Simulation summary

| formula | system | functional | remark | Al-N bond length (min) [Å] | largest bond length d(Al–N) [Å] | Al(surface)-N(adsorbate) bond distance [Å] |
|---|---|---|---|---|---|---|
| bare, unpassivated (10$\bar{1}$0) AlN | surface Al atom (bonded to 3 N, and to N of the adsorbate; level with the adsorbate-free surface's top heavy atom; one of 2 alike) beside the adsorbed product of the step N2H4 → NHNH2* + H* (N2H4 dissociates at a bond to H), adsorption density 1.08 nm⁻² | r2SCAN+rVV10 | the product may have lower forms | 1.80 | 1.90 | 2.02 |